crystal; space group; case; method; remark; result
hcp Ag; P63/mmc; Li substituting for Ag, 6.25% Li; HSE06; -; electronic DOS in a window of about ±0.4 eV centered on the Fermi energy 0.254 states/eV per atom
CrMo2; P-3m1; -; LDA; doubtful: it includes the strain energy of another functional's geometry; enthalpy of formation 0.1 eV/atom
Zn2Ti3O; P4132; Cu atom occupying a Zn lattice site (CuZn), on 1 of 8 sublattice sites; MACE-MPA-0 (machine-learned potential); -; ΔE_sub 0.1 eV
AlNb9B17; C2/m; near configuration; PBEsol; -; "electronic DOS in a window of about ±0.4 eV centered on the Fermi energy 0.340 states/eV per atom; pair interaction energy E_int (negative values indicate attraction) 0.331 eV"
Sc2Ag2Al; Cmmm; (110) surface, 8.4 Å film; LDA; -; vacuum work function 3.5 eV
Nb2F5; Im-3m; neutral Nb interstitial, 42-atom cell, Nb-rich; AM05; doubtful: it includes the strain energy of another functional's geometry; ΔEf 2.4 eV
AuPd; C2/m; Zn atom occupying an Au lattice site (ZnAu), on 1 of 18 sublattice sites; PET-MAD-S 1.6 (machine-learned potential); -; ΔE_sub -1.1 eV
Y3Cu3AlIn2; Amm2; -; PBEsol; -; electronic DOS in a window of about ±0.4 eV centered on the Fermi energy 0.517 states/eV per atom
Sc6As5Se; C2/m; neutral Se-on-As antisite (site 3 of 3), 36-atom cell; optB88-vdW; -; electronic DOS in a window of about ±0.4 eV centered on the Fermi energy 0.275 states/eV per atom
Ni4Co3Ir; C2/m; -; LDA (VWN); -; "electronic DOS in a window of about ±0.4 eV centered on the Fermi energy 1.307 states/eV per atom; spin polarization P close to the Fermi level -45.74 %; highest spin magnetic moment among all atomic sites 1.687 μ_B"
Li2KF3(100); I4/mmm; 3.8-Å-thick slab; vdW-DF2; -; ionization potential (IP) 7.6 eV
CdAg2GeTeS3; P1; -; revPBE0; doubtful: it includes the strain energy of another functional's geometry; formation energy referenced to the I-4 phases of Ag2CdGeTe4 and Ag2CdGeS4 20.52 meV per atom